Calculated properties

[scalar-relativistic ωB97M-V] isolated Be⁰–C⁰ atom pair, most stable electronic state found, E = 0 for the dissociated atoms (remark: not checked against measurements): E_int at R = 0.6 Å = 48.01 eV, E_int at R = 0.7 Å = 31.29 eV, E_int at R = 0.8 Å = 20.34 eV, E_int at R = 0.9 Å = 12.69 eV, E_int at R = 1 Å = 7.533 eV, E_int at R = 1.1 Å = 3.962 eV
[scalar-relativistic CCSD(T)] isolated Ti⁰–Sr⁰ atom pair, most stable electronic state found, E = 0 for the dissociated atoms (remark: not checked against measurements): E_int at R = 1.5 Å = 18.17 eV, E_int at R = 1.6 Å = 12.53 eV, E_int at R = 1.8 Å = 6.273 eV, E_int at R = 2 Å = 3.373 eV, E_int at R = 2.6 Å = 0.986 eV
[scalar-relativistic Hartree-Fock] an isolated pair of neutral Zn and Ba atoms, lowest electronic state found, relative to the separate atoms (remark: not checked against measurements): E_int at R = 2.2 Å = 4.205 eV, E_int at R = 2.4 Å = 2.612 eV, E_int at R = 2.6 Å = 1.597 eV, E_int at R = 2.8 Å = 1.008 eV, E_int at R = 3 Å = 0.696 eV, E_int at R = 3.25 Å = 0.548 eV
[scalar-relativistic Hartree-Fock] isolated H⁰–Rh⁰ atom pair, most stable electronic state found, E = 0 for the dissociated atoms (remark: not checked against measurements): E_int at R = 0.6 Å = 58.26 eV, E_int at R = 0.7 Å = 32.40 eV, E_int at R = 0.8 Å = 18.23 eV, E_int at R = 0.9 Å = 10.13 eV, E_int at R = 1 Å = 5.325 eV, E_int at R = 1.1 Å = 2.426 eV
[scalar-relativistic MP2] isolated Cu⁰–As⁰ atom pair, most stable electronic state found, E = 0 for the dissociated atoms (remark: not checked against measurements): E_int at R = 1.2 Å = 36.05 eV, E_int at R = 1.3 Å = 21.64 eV, E_int at R = 1.4 Å = 12.59 eV, E_int at R = 1.5 Å = 6.824 eV, E_int at R = 1.6 Å = 3.168 eV, E_int at R = 1.8 Å = -0.504 eV
[scalar-relativistic LDA] isolated Mg⁰–Y⁰ atom pair, most stable electronic state found, E = 0 for the dissociated atoms (remark: not checked against measurements): E_int at R = 3 Å = -0.453 eV
[scalar-relativistic PBE0] isolated B⁰–S⁰ atom pair, most stable electronic state found, E = 0 for the dissociated atoms (remark: not checked against measurements): E_int at R = 0.7 Å = 91.19 eV, E_int at R = 0.8 Å = 58.51 eV, E_int at R = 0.9 Å = 35.29 eV, E_int at R = 1 Å = 19.04 eV, E_int at R = 1.1 Å = 8.292 eV, E_int at R = 1.2 Å = 1.554 eV
[scalar-relativistic r²SCAN] an isolated pair of neutral Kr and Cd atoms, lowest electronic state found, relative to the separate atoms (remark: not checked against measurements): E_int at R = 2.2 Å = 2.733 eV, E_int at R = 2.4 Å = 1.498 eV, E_int at R = 2.6 Å = 0.828 eV, E_int at R = 2.8 Å = 0.455 eV, E_int at R = 3 Å = 0.245 eV, E_int at R = 3.25 Å = 0.106 eV
[scalar-relativistic LDA] isolated Be⁰–Al⁰ atom pair, most stable electronic state found, E = 0 for the dissociated atoms (remark: not checked against measurements): E_int at R = 2 Å = -0.623 eV, E_int at R = 2.2 Å = -1.059 eV
[scalar-relativistic ωB97M-V] an isolated pair of neutral Br and Rb atoms, lowest electronic state found, relative to the separate atoms (remark: not checked against measurements): E_int at R = 0.3 Å = 8285.9 eV, E_int at R = 0.35 Å = 5609.3 eV, E_int at R = 0.4 Å = 3889.2 eV, E_int at R = 0.45 Å = 2787.2 eV, E_int at R = 0.5 Å = 2072.4 eV, E_int at R = 0.6 Å = 1139.5 eV
[scalar-relativistic PBE0] an isolated pair of neutral Mg and Ca atoms, lowest electronic state found, relative to the separate atoms (remark: not checked against measurements): E_int at R = 0.125 Å = 11912.9 eV, E_int at R = 0.15 Å = 8687.5 eV, E_int at R = 0.2 Å = 5008.8 eV, E_int at R = 0.25 Å = 3140.9 eV, E_int at R = 0.3 Å = 2121.2 eV, E_int at R = 0.35 Å = 1524.4 eV
[scalar-relativistic LDA] an isolated pair of neutral Na and Si atoms, lowest electronic state found, relative to the separate atoms (remark: not checked against measurements): E_int at R = 0.1 Å = 11437.5 eV, E_int at R = 0.125 Å = 8028.9 eV, E_int at R = 0.15 Å = 5929.7 eV, E_int at R = 0.2 Å = 3523.3 eV, E_int at R = 0.25 Å = 2225.5 eV, E_int at R = 0.3 Å = 1472.2 eV
[scalar-relativistic MP2] isolated N⁰–Ca⁰ atom pair, most stable electronic state found, E = 0 for the dissociated atoms (remark: not checked against measurements): E_int at R = 0.35 Å = 922.4 eV, E_int at R = 0.4 Å = 669.3 eV, E_int at R = 0.45 Å = 502.4 eV, E_int at R = 0.6 Å = 220.8 eV, E_int at R = 0.7 Å = 124.1 eV, E_int at R = 0.8 Å = 70.24 eV
[scalar-relativistic r²SCAN] isolated Hg⁰–Tl⁰ atom pair, most stable electronic state found, E = 0 for the dissociated atoms (remark: not checked against measurements; lacks spin-orbit coupling, which matters here): E_int at R = 1.2 Å = 173.0 eV, E_int at R = 1.3 Å = 114.5 eV, E_int at R = 1.4 Å = 75.53 eV, E_int at R = 1.5 Å = 50.09 eV, E_int at R = 1.6 Å = 32.88 eV, E_int at R = 1.8 Å = 13.94 eV
[scalar-relativistic r²SCAN] isolated Cd⁰–Te⁰ atom pair, most stable electronic state found, E = 0 for the dissociated atoms (remark: not checked against measurements): E_int at R = 1.4 Å = 48.20 eV, E_int at R = 1.5 Å = 31.27 eV, E_int at R = 1.6 Å = 20.19 eV, E_int at R = 1.8 Å = 7.920 eV, E_int at R = 2 Å = 2.449 eV, E_int at R = 2.2 Å = 0.133 eV
[scalar-relativistic CCSD(T)] an isolated pair of neutral Zn and Ir atoms, lowest electronic state found, relative to the separate atoms (remark: not checked against measurements; lacks spin-orbit coupling, which matters here): E_int at R = 2.2 Å = -0.561 eV